{"formula": "GeAsSe", "sg": "Pnna", "case": "interstitial Ni", "xc": "DD-RSH-CAM", "d_NN(Ni–Se) at q = +2 [Å]": 2.47, "d_NN(Ni–As) at q = +1 [Å]": 2.40}